Relaxed structures from a DFT study of the aqueous oxidation of the Si-H bond of Si(SiH3)(NH2)(OH)-H (a cluster model of silicon with nitrogen) by peracetic acid; 3 further explicit waters, multistep oxidation

They can include metastable forms and fragments. Learned potentials proposed many of the starting structures.

A reactant or product on its own (7 H, 1 N, 1 O and 2 Si atoms, singlet), relaxed in B3LYP-D4 in a continuum of water:
11
pbc="F F F"
N 0.308 0.869 -1.349
Si 0.497 -0.758 -0.381
O -0.031 -1.934 -1.277
Si -0.688 -0.332 1.615
H -0.672 1.07 -1.589
H 0.822 0.832 -2.24
H 1.967 -0.681 -0.133
H 0.663 1.692 -0.841
H -0.162 0.858 2.34
H -2.133 -0.106 1.337
H -0.572 -1.51 2.519
